Computed values

Formula & Symmetry & Case & Functional & Result \\
\hline
cubic Cs$_2$TlScF$_6$ & Fm$\bar{3}$m, #225 & - & hybrid DFT (HSE06) & calculated band gap E$_g$ 6.3 eV \\
SrCaGe & Pnma & - & DFT (r2SCAN) & conduction-band effective mass 0.29 m₀ \\
Ta2Nb10RhAu3 & Pmmm & - & DFT (r2SCAN) & shortest Nb–Nb distance 2.49 Å; shortest Ta–Ta distance 2.57 Å; closest Nb–Rh contact distance 2.86 Å; closest Nb–Au contact distance 2.90 Å; closest Ta–Au contact distance 2.90 Å \\
tetragonal Zr$_2$Ir$_9$Zn & P4/mmm, #123 & - & DFT (r2SCAN) & partial DOS of Zr 4d states at E$_F$ per eV and Zr atom 0.39; partial DOS of Ir 5d states at E$_F$ per eV and Ir atom 0.84; partial DOS of Zn 3d states at E$_F$ per eV and Zn atom 0.042 \\
cubic Sc$_2$PdZn & Fm$\bar{3}$m, #225 & - & DFT (r2SCAN) & second-order elastic constant C$_{11}$ 142 GPa; second-order elastic constant C$_{12}$ 80.5 GPa; second-order elastic constant C$_{44}$ 52.2 GPa \\
monoclinic C$_6$H$_5$IO & P2$_1$/c, #14 & - & hybrid DFT (HSE06) & calculated band gap E$_g$ 3.2 eV \\
rhombohedral Zn$_2$Al$_3$CrO$_8$ & R$\bar{3}$m, #166 & - & r²SCAN+U & second-order elastic constant C$_{11}$ 362 GPa; second-order elastic constant C$_{12}$ 131 GPa; second-order elastic constant C$_{13}$ 122 GPa; second-order elastic constant C$_{33}$ 405 GPa; second-order elastic constant C$_{44}$ 90.8 GPa; second-order elastic constant C$_{14}$ 31.6 GPa \\
orthorhombic La$_3$Zn$_3$Ge$_2$ & Cmcm, #63 & - & DFT (r2SCAN) & bare conduction-electron plasma energy E$_p$ 2.01 eV; minimum unscreened plasma energy over polarizations 1.58 eV; lowest bulk plasmon energy 12.69 eV; solar absorptance α$_s$ (opaque) 50 %; VLT (10 nm film) 28 %; spectral width of the hyperbolic regime 0.00 eV \\
monoclinic Rb$_3$Ac$_2$PuSe$_6$ & C2/m, #12 & - & r²SCAN+rVV10 & onset of opposite-spin states below the top of the valence band 1.07 eV; opposite-spin conduction band edge above the CBM 0.81 eV \\
tetragonal Ta$_3$MoFe$_2$ & P4/mmm, #123 & - & DFT (r2SCAN) & E$_{form}$ -0.1 eV/atom \\
orthorhombic SrLaRh$_2$Ga$_4$ & Amm2, #38 & - & DFT (r2SCAN) & plasma energy 3.88 eV; root mean square (RMS) electron velocity on the Fermi surface 5.09 ×10⁵ m/s; ρ·λ 17.4 ×10⁻¹⁶ Ω m²; ω$_p$,min 3.44 eV; largest intraband plasma frequency 4.28 eV; resistivity × MFP along the best axis 14.9 ×10⁻¹⁶ Ω m² \\
tetragonal HfPd$_5$As & P4/mmm, #123 & - & DFT (r2SCAN) & V/N 16 Å³/atom \\
La3Ni2RhSn3 & P-62m & - & DFT (r2SCAN) & interband contribution to ε$_2$ at 3 eV 15; interband contribution to ε$_2$ at 5 eV 9.1 \\
orthorhombic Y$_3$Ag$_2$Ga$_3$ & Cmcm, #63 & - & DFT (r2SCAN) & plasma energy 3.05 eV; root mean square (RMS) electron velocity on the Fermi surface 3.94 ×10⁵ m/s; ρ·λ 22.4 ×10⁻¹⁶ Ω m²; ω$_p$,min 2.25 eV; largest intraband plasma frequency 3.81 eV; resistivity × MFP along the best axis 14.7 ×10⁻¹⁶ Ω m² \\
Nb4AuSnB2 & P-6m2 & 119Sn Mössbauer spectrum & DFT (r2SCAN) & Sn isomer shift relative to CaSnO$_3$ or SnO$_2$ 1.95 mm/s; ΔE$_Q$(Sn) 2.30 mm/s; V$_{zz}$ at the Sn nucleus -27.8 ×10²¹ V/m²; electric field gradient asymmetry η at the tin nucleus 0.00 \\
LaAgAs & P63/mmc & - & DFT (r2SCAN) & interband contribution to ε$_2$ at 3 eV 12; interband contribution to ε$_2$ at 5 eV 9.6 \\